DFT results

formula, system, method, remark, result
4H-silicon carbide, "substitutional Ga impurity at the Si site complexed with a substitutional B impurity at the C site, 4H polytype, charge -1, spin 1/2, on the hexagonal site of Si and the quasi-cubic site of C, about Cs symmetry, nucleus: B with 3 Si at 1.91 Å and 1 Ga at 2.12 Å, part of the defect and with the most spin", HSE06, -, CQ(¹¹B) 2.52 MHz; η 0.02; Voronoi atomic spin population ρ 0.425 electrons; integrated s spin density inside the atomic PAW sphere 0.013 electrons; p-orbital spin population in the atom's PAW sphere 0.227 electrons
cubic boron nitride, "N-site vacancy complexed with a substitutional Be impurity at the B site, charge +1, spin 1/2, about C3v symmetry, nucleus: B with 4 N at 1.55 to 1.57 Å, 2.57 Å from the atom with the most spin, mean of 3 alike, the higher in isotropic coupling's size of 2 such", DD-PBE0 on HSE06 geometries, "the sign means little, as η is near 1", CQ(¹¹B) 0.27 MHz